crystal	case	method	remark	result
vacuum-separated Hf0.5Zr0.5O2 (100) slab containing 6 cation layers and constructed from the monoclinic structure (space group P21/c)	Hf and Zr on alternating planes, each surface covered with 1 H2O per 27 Å² cell	one-shot HSE06 on r2SCAN+rVV10 orbitals and geometries	not checked against measurements; sensitive to the arrangement of H; the k-mesh can miss a band edge	ionisation energy (mean of both faces) 7.69 eV; electron affinity (mean of both faces) 2.09 eV; computed band gap (counting any surface states) 5.58 eV
free-standing (111) slab of polar orthorhombic (Pca21) ZrO2 with 3 cation layers	polar c axis, F⁻ adsorption on the positive face and F-for-O substitution on the negative face, 1 of each per 46 Å² surface cell	r2SCAN+rVV10	not checked against measurements; the k-mesh can miss a band edge	ionisation energy (polarization's positive face) 7.32 eV; ionisation energy (polarization's negative face) 7.00 eV; electron affinity (polarization's positive face) 3.09 eV; electron affinity (polarization's negative face) 2.77 eV; computed band gap (counting any surface states) 4.23 eV
vacuum-separated HfO2 (111) slab containing 3 cation layers and constructed from the monoclinic structure (space group P21/c)	4 × (O → 2 F) per face per cell, cell area 49 Å²	one-shot HSE06 on r2SCAN+rVV10 orbitals and geometries	not checked against measurements; the k-mesh can miss a band edge	ionisation energy (mean of both faces) 10.69 eV; electron affinity (mean of both faces) 4.41 eV; computed band gap (counting any surface states) 6.28 eV